Simulation summary

Crystal  Case  Functional  Remark  Mixing enthalpy ΔH_mix with respect to B2CTe and B2CSe in the same 2D structure [meV per atom]
B8C4Te3Se  freestanding sheet  PET-OMat-S (machine-learned potential)  doubtful: the cell and its end members may not have kept one structure  -4.744